formula, case, method, Bader partial charge of the reacting indium atom at the transition state [e], Bader partial charge of the reacting tin atom at the transition state [e], Bader partial charge of the reacting nitrogen atom at the transition state [e], Bader partial charge of the reacting oxygen atom at the transition state [e], Bader partial charge of the reacting hydrogen atom at the transition state [e]
"hydroxylated (111) surface of bixbyite-type In₂O₃, bearing 3.4 bridging OH groups per square nanometre", "reaction O-Sn(tBu)(NMe2)2* + H2O → O-Sn(tBu)(NMe2)(OH)* + HNMe2 (co-reactant's ligand exchange; following O-H* + Sn(tBu)(NMe2)3 → O-Sn(tBu)(NMe2)2* + HNMe2; the grafted Sn is bonded to one O of the surface), slab model with a 1.78 nm² lateral cell", r²SCAN+rVV10, 1.96, 2.02, -1.21, -1.22, 0.56